Simulation summary

Formula  Space group  System  Method  Remark  Result
HfZr2TiO8  P-4m2  at 8 GPa  optB86b-vdW+U  -  calculated minimum vertical band gap 2.753 eV
Sr3SiSe  P3m1, No. 156  -  DFT (PBEsol)  doubtful  orientationally averaged effective hole mass (harmonic average) 0.430 m_0